Computed values

HISS run on wurtzite AlN, nitrogen-on-aluminum antisite defect, spin-polarized, total moment 1 μB at charge state +1 and 0 μB at charge state 0 (remark: such values missed their lab check) finished: vertical PL energy, conduction band electron captured by the defect at q = +1 = 2.92 eV, vertical photoionisation energy for electron release from charge state 0 = 5.61 eV, vertical luminescence energy for valence-band hole capture, initial defect charge 0 = 1.00 eV, vertical optical transition energy for hole ionization at q = +1 = 3.70 eV
r²SCAN run on sulfur segregated at the Cu(111)∥Ti(0001) coincidence interface, area per solute 0.66 nm², surface cell ratio 4:3, relative rotation 30°, residual Ti strain -0.6% / -0.6% (remark: not checked against measurements; an idealized interface, with no sites tried inside the Ti; the conductor would break within itself first) finished: segregation energy E_seg^surf for the Ti free surface exposed by fracture, measured from a substitutional bulk Cu site (< 0 if bound) = -4.30 eV
HSE06 (relaxed in HSE06) run on substitutional F at the O site in a-InGaZnO with In:Ga:Zn = 1:3:2, averaged over sites (remark: a learned potential made the glass; not checked against measurements; some of its traps are shallow in r2SCAN, and may ionise in a larger cell) finished: (+/−) defect level below the bottom of the conduction band = -0.28 eV
r²SCAN run on InGaZnO4 (amorphous, quench rate = 3 K/ps), H atom (neighbours In at 1.81 Å (which has 5 O), Zn at 1.81 Å (4 O); nearest O at 2.63 and 2.86 Å) at an O vacancy holding one H (charge 0; as H on metal; the missing O was bonded to 1 In, 1 Ga and 1 Zn; nearest metals Zn at 1.7 Å, In at 2.0 Å, Ga at 2.4 Å, Ga at 3.4 Å and Ga at 3.6 Å) (remark: a learned potential made the glass; this form is never the stable one in HSE06) finished: spin-up minus spin-down s-electron count in the atomic PAW sphere = 0.002 electrons
r²SCAN run on In-Ga-Zn oxide (amorphous, 10:1:1 metal atomic ratio), O atom (bonded to 3 In; 1.75 Å from the defect) at an O vacancy (charge +2; the missing O was bonded to 3 In; nearest metals In at 1.7 Å, In at 2.3 Å, In at 2.4 Å, In at 3.1 Å and In at 3.3 Å) (remark: such values missed their lab check; a learned potential made the glass; includes a lasting rearrangement of the glass) finished: ¹⁷O quadrupole coupling C_Q (eQV_zz/h) = 5.11 MHz, asymmetry parameter of the nuclear quadrupole interaction = 0.49
PBEsol run on Mo2N in #141, randomly distributed substitutional H on N sites, 36% of N sites, equivalent to 12.0 per 100 total lattice sites (remark: the perfect host distorts too; even the perfect host changes shape in PBEsol, so it may not keep this structure) finished: typical nearest-neighbour H–H separation = 2.80 Å, typical distance d(H–N) to the closest N atom = 2.89 Å, typical distance d(H–Mo) to the closest Mo atom = 2.00 Å, typical nearest-neighbour N–N separation = 2.83 Å, typical distance d(N–Mo) to the closest Mo atom = 2.07 Å, typical nearest-neighbour Mo–Mo separation = 2.75 Å
r2SCAN+rVV10 run on HfSiO4 (amorphous), reaction Si-O + H2 → Si-H + H-O of one molecule with one Si-O bond, at one typical 1.61 Å bond of the attacked SiO4 unit, leaving O shared by 2 Si with a bond angle of 136°, molecule adjacent prior to reaction (remark: a learned potential made the glass) finished: net Bader charge of the silicon atom under attack = 3.23 e, net Bader charge on the departing O = -1.63 e, AIM charge on the attacking hydrogen atom from the reactant molecule = 0.03 e, net atomic charge of the transferred H from Bader analysis = -0.03 e
r2SCAN-D4//ωB97X-D3(BJ) run on ionizing collision of an electron with a free SiHBrI2 molecule producing SiBrI2 + H⁺ + 2e (remark: not checked against measurements) finished: reaction threshold energy from thermochemistry at 0 K = 16.98 eV
r2SCAN+rVV10 run on octafluorocyclobutane adsorbed on Ru(0001), with a full layer of H in fcc hollows, coverage 0.99 per nm², intact finished: Bader charge on the adsorbate (net, positive for electron loss) = -0.05 e, work function change upon adsorption = -0.09 eV
PBE0-D3(BJ)/SMD//B3LYP-D4 run on bond-cleaving attack of water, assisted by F⁻, on the Si–N bond of the Si3N4 cluster model Si(NHSiH3)2F-NHSiH3 in the aqueous phase, 3 additional explicit water molecules, 1 M etchant, associative mechanism (remark: this method missed its lab check) finished: Gibbs energy change ΔG for forming the prereaction complex from the separated reactants at 25 °C = 23.6 kJ/mol, ΔG‡(TS1) vs. separated reactants (Si–O formation + H transfer, 25 °C) = 66.1 kJ/mol, Gibbs free energy at 25 °C of adduct intermediate Int1 referenced to the infinitely separated reactants = 42.8 kJ/mol, ΔG‡ of TS2 (2 H transfers) measured from the separated reactants at 25 °C = 53.6 kJ/mol, ΔG of the second intermediate vs. separated reactants (adduct, 25 °C) = 22.6 kJ/mol, product-complex free energy at 25 °C, referenced to the free reactants = -8.0 kJ/mol
r2SCAN + Landauer transport run on fault into which the 1/2[1 -1 1] APB on (1 2 1) relaxes in CsCl-type ScAl (final fault vector about [0.57 -0.57 0.57]) (remark: this method missed its lab check on pure metals' clean boundaries; it slid to another displacement vector as it relaxed) finished: specific resistance = 3.83 fΩ m², mean probability of electron backscattering at the interface = 59.4 %, G/A (Landauer) = 0.1548 ×10¹⁵ S/m²
HISS run on wurtzite GaN in P63mc, interstitial O, net spin 1 μB at charge -1 and 0 μB at charge -2, in a metastable form at charge -2 (remark: one charge is never the lowest (negative U); such values missed their lab check) finished: vertical photoionisation energy for electron release from charge state -2 = 2.43 eV, vertical luminescence energy for valence-band hole capture, initial defect charge -2 = 1.63 eV
RPBE on rescaled PBEsol geometries run on Pt in Fm-3m, free-standing 0.23 nm thick (111) film, 1 atomic layer finished: Fermi-level DOS per atom = 2.24 states/(eV atom)
r2SCAN+rVV10//rev-vdW-DF2 run on Al(CH3)2Cl + TiBr4 → Al(CH3)2BrCl + TiBr3 reaction with all species adsorbed on Al-terminated Al3Ti(110) (remark: this method puts whole depositions too far uphill; an adsorbate has partly split; may include the slab's own magnetism; the program warned about an electronic state) finished: reaction energy E_rxn, non-interacting separate adsorbates = 0.09 eV
r²SCAN run on GaAs (F-43m) with Bi on 1.56% of the As sites (3.4×10²⁰ cm⁻³), periodic array of neutral dopants, at the undoped r2SCAN lattice finished: direction-averaged linear strain of the lattice at zero stress = 0.183 %, dopant-induced linear strain normalized to dopant density = 5.34 Å^3
HISS run on normal C-C bond near the interface between SiO2 and the polar faces of 4H-SiC (model 4), interface 1 (SiO2 on the silicon face, (0001), of 4H-SiC), 1.1 Å into the 4H-SiC (remark: one site in one model; a metastable level in HSE06; the defect moves or rebonds away from this site; the same calculation in HSE06 missed its lab check) finished: +2/+1 trap level above the valence band edge of 4H-SiC = 1.22 eV